formula & system & theory & remark & adiabatic electron affinity [eV] \\
\hline
gaseous Mn(OH)(CO)2 & name: dicarbonyl(hydroxo)manganese & ωB97M-V//ωB97X-D3(BJ) & not checked against measurements; a ground state's spin is unsure; spin-contaminated & 1.24 \\